{"formula": "SrHg₂Ga₂", "sg": "P4/nmm, tetragonal", "case": "+1% biaxial strain in the (110) plane", "xc": "r2SCAN meta-GGA", "volume per atom [Å^3/atom]": 24}
{"formula": "Zr₂Co₂Ag", "sg": "Immm, orthorhombic", "xc": "vdW-DF3-opt1", "near-Fermi-level density of states (DOS, window half-width ≈ 0.2 eV) [states/eV per atom]": 0.925}
{"formula": "Ta₄RuCo₇", "sg": "P2/m, monoclinic", "case": "+2.4% biaxial strain in the (001) plane", "xc": "GAM", "near-Fermi-level density of states (DOS, window half-width ≈ 0.4 eV) [states/eV per atom]": 1.418, "spin polarization near EF [%]": -23.68, "maximum atom-resolved spin moment [μ_B]": 1.439}
{"formula": "CdMg₄S₂Se₃", "sg": "I-4m2, tetragonal", "xc": "GGA-PBEsol", "mass per unit volume [g/cm^3]": 3.388, "⟨dNN⟩ [angstrom]": 2.511, "unit-cell parameter a [angstrom]": 4.154, "c [angstrom]": 29.01, "⟨d⟩ from the Mg site to its 4 NNs [angstrom]": 2.513}
{"formula": "TiCo₅", "sg": "Cm, monoclinic", "case": "-0.75% biaxial strain in the (010) plane", "xc": "r2SCAN meta-GGA", "remark": "doubtful: a reported test of magnetic order or of stability may not show what is said of it", "net spin moment [μB/atom]": 1.1}
{"formula": "Zr₂OsCo", "sg": "R-3m, rhombohedral", "case": "+1.5% biaxial strain in the (110) plane", "xc": "GGA-PBEsol", "remark": "not the ground state", "net spin moment [μB/atom]": 0.0}
{"formula": "Mg₄La₄Li₃CdIn₄", "sg": "P-43m, cubic", "xc": "GAM", "near-Fermi-level density of states (DOS, window half-width ≈ 0.4 eV) [states/eV per atom]": 0.922}
{"formula": "Nb₂TiN₃", "sg": "Immm, orthorhombic", "xc": "r2SCAN meta-GGA", "distance from Nb to its farthest first-shell neighbor [angstrom]": 2.231}
{"formula": "HfTiSSe₃", "sg": "Pm, monoclinic", "case": "+1.5% shear strain between [010] and [100]", "xc": "HSE06+D3(BJ)", "calculated Eg^dir [eV]": 0.743}
{"formula": "NbTe4", "sg": "P4/mcc", "case": "+1.5% biaxial strain in the (100) plane", "xc": "HSE06 hybrid DFT", "calculated VBM–CBM gap [eV]": 0.0, "experimental value": "unstrained NbTe4 (P4/mcc): band gap 0 eV (metallic, no gap)"}
{"formula": "TiSn₃Se₈", "case": "two-dimensional (2D) nanosheet, +0.75% uniaxial strain in its plane, at right angles to a shortest lattice vector", "xc": "HSE06 hybrid DFT", "calculated Eg^dir [eV]": 1.238, "elastic strain energy [meV per atom]": 0.435, "2D uniaxial stress σ (positive in tension) [N/m]": 0.458}
{"formula": "Fe6Al2SnPb3", "sg": "Imm2", "case": "at 9 GPa", "xc": "PBEsol+DMFT", "calculated VBM–CBM gap [eV]": 0.0}